DFT results

HISS gives the (1 0 0) surface of KHSe3 (space group P-1) (film thickness 12.6 Å) (remark: doubtful: it includes the strain energy of another functional's geometry) a surface energy of 0.10 J/m².

N12 gives a thin (10-10)-oriented layer of AlGa2Zr6 (about 13 Å thick, orientation given in the ordered crystal's axes, with zinc in place of the outermost gallium) a vacuum work function of 3.34 eV.

PBEsol predicts that Sn7InAu4Pd2 (space group P1) has an electronic DOS in a window of about ±0.4 eV centered on the Fermi energy of 0.373 states/eV per atom.

r2SCAN predicts that D019 Co3Mo (space group P63/mmc) has an electronic DOS in a window of about ±0.4 eV centered on the Fermi energy of 0.714 states/eV per atom, a spin polarization near E_F of 0.78 % and a maximum local spin moment of 0.809 μ_B.

HSE06 predicts that ZnLaSi (space group F222) has a theoretical E_gap of 0.00 eV.

PET-OMat-S+D3(BJ) (machine-learned potential) predicts that In3AlBr12 (space group C2) has a volume of 30.5 Å3/atom.

r2SCAN gives Te substituting for Sb (site 2 of 2) in Zn3Sb2 (space group P-1) (1 in 12) an a of 4.440 Å, a length of lattice vector b of 7.599 Å, a c-axis lattice parameter of 8.622 Å, an average nearest-neighbor distance at the 6-coordinate dopant site of 2.921 Å and a per-atom volume change ΔV/V_0 of -0.472 %.

r²SCAN+D3(BJ) predicts that Br replacing S (Br_S) (site 2 of 5) in W2Nb2S5Te3 (space group Cm) (1 of 10 replaced) has an a of 26.49 Å, a length of lattice vector b of 3.388 Å, a c-axis lattice parameter of 5.830 Å, an average nearest-neighbor distance at the 3-coordinate dopant site of 2.576 Å and a per-atom volume change ΔV/V_0 of 0.093 %.

PBEsol gives Zn2RhTi3 (space group P4mm) a formation energy of -0.38 eV atom⁻¹.

r2SCAN gives the neutral As vacancy (V_As) in Pd2Sc5As (space group Fmmm) (32-atom cell, chemical potentials of the pure elements) a formation energy of 4.25 eV.

r2SCAN gives Ni2La3N3P2 (space group I4/mmm) an electronic DOS in a window of about ±0.2 eV centered on the Fermi energy of 0.319 states/eV per atom.

PBEsol gives Sc3Y2 (space group I4/mmm) an electronic DOS in a window of about ±0.2 eV centered on the Fermi energy of 1.775 states/eV per atom, an isotropic shear modulus μ (Hill approximation) of 22.99 GPa, an E_Hill of 59.52 GPa, an elastic modulus C11 of 85.52 GPa, an elastic modulus C12 of 17.98 GPa and an elastic modulus C13 of 40.98 GPa.